Task: estimate the PET-OMat-S (machine-learned potential) result for BaNiSiGe (space group Pm).
Answer: volume per atom 21.3 A^3/atom

Task: estimate the HSE12s result for GaIn3AlN5 (space group Imm2).
Answer: volume per atom 13.3 A^3/atom

Task: estimate the HSE06 hybrid DFT result for ZrTi3Fe2As3 (space group Amm2) (remark: doubtful).
Answer: volume per atom 15.5 A^3/atom

Q: What does r2SCAN+SOC give for Sc3Se2S (space group Immm)?
A: The volume per atom is 19.5 A^3/atom.